Calculations on CaMgYTaO6 in F-43m with sX-LDA yield a calculated E$_g$ (direct) of 4.499 eV.

With DFT (LDA), we obtain for CdHgSTe in P3m1 (remark: without LO-TO splitting) a top zone-centre optical mode of 253 1/cm.

Calculations on MgZnSe$_2$ in R3m with DFT (LDA) yield a directional harmonic mean hole mass ⟨1/m$_h$*⟩⁻¹ of 0.327 m_0.

With hybrid DFT (HSE06), we obtain for RbSnTe$_2$ in I4/mcm (at the lattice parameters of KSnTe$_2$) an average DOS within approximately ±0.2 eV of the Fermi level of 0.244 states/eV per atom.

With DFT-PBEsol, we obtain for CaSnS$_3$ in Cmcm a Debye characteristic temperature from elastic data of 341.6 K.

With hybrid DFT (HSE06), we obtain for W$_3$BC$_3$ in Imm2 a calculated energy band gap of 0.00 eV.

With LAK, we obtain for argyrodite Li$_6$PS$_5$Cl a formation enthalpy of -1.30 eV/atom.

With SevenNet-0 (machine-learned potential), we obtain for TaNi$_3$ in P6$_3$/mmc a G$_{VRH}$ of 37.11 GPa, an E$_{Hill}$ of 105.7 GPa, a c$_{11}$ of 300.0 GPa, a c$_{12}$ of 219.8 GPa, a c$_{13}$ of 185.9 GPa and a c$_{33}$ of 289.9 GPa.

Calculations on CoPdSe3 in R3c with PET-OMAD-S (machine-learned potential) (remark: without LO-TO splitting) yield a top zone-centre optical mode of 254 1/cm.

With DFT-PBEsol, we obtain for ZnIn$_4$P$_4$Se in R3m (at the lattice parameters of ZnIn$_4$P$_4$S) a directional harmonic mean hole mass ⟨1/m$_h$*⟩⁻¹ of 0.162 m_0.

With DSH, we obtain for C$_2$Cl$_6$Zn in P2$_1$/c (at 2 GPa) a calculated energy band gap of 6.24 eV.

Calculations on ScInAl$_2$N$_4$ in Cmmm (at 6 GPa) with DD-r²SCANH yield a calculated E$_g$ (direct) of 4.324 eV.